DFT results

Calculations on AgBiPdS3 in P212121 with r2SCAN yield an energy of formation of -0.4 eV per atom.
With r2SCAN, we obtain for Ta6RhPt5 in Immm a unscreened plasma energy of free electrons of 6.17 eV, a least unscreened plasma energy over polarisations of 6.01 eV, a lowest plasmon of 14.27 eV, a plasmonic quality −ε1/ε2 at 633 nm of 0.05, a sunlight absorbed by an opaque piece of 38 % and a daylight through a 10 nm film of 15 %.
With r2SCAN+rVV10, we obtain for RbPuSeS in R3m a net moment of 1.2 μB per atom.
With r2SCAN, we obtain for HfZrZnN in Cmcm a bulk modulus of 155 GPa.